DFT results

zinc blende GeSi, substitutional Zn on the Ge site (ZnGe), ordered host, defect in charge state -2; HSE06; nearest-neighbor Zn–Si distance (4 Si atoms) 2.34 Å; k_stretch(Zn–Si) for the 4 nearest Si atoms 6.5 eV/Å²